Calculations on beryllium at a substitutional site in cubic Cu in Fm-3m, no. 225 (1.85% Be doping) with DFT (PBEsol) yield a density of electronic states g(E) within roughly 0.4 eV on either side of the Fermi level of 0.297 states/eV per atom.